Calculated properties

## CsClF₂ (I4/mcm)
r2SCAN+rVV10 results
volume: 22.3 Å³/atom

## CoKRb₂F₆ (P1̄)
r2SCAN+U results
formation energy: -2.74 eV/atom